DFT results

Task: estimate the optB86b-vdW result for a (11-20) slab of PdCo2NiGe2 (P3m1, No. 156) (8.0 Å slab) (remark: doubtful: it includes the strain energy of another functional's geometry).
Answer: γ_surf 1.74 J/m²